Computed values

* Ca4AsS2Cl (space group I4/mmm, no. 139), arsenic-site silicon (Si_As), 1 in 4: optB88-vdW computed largest gap near E_F 0.786 eV, computed E_LUMO − E_HOMO 0.000 eV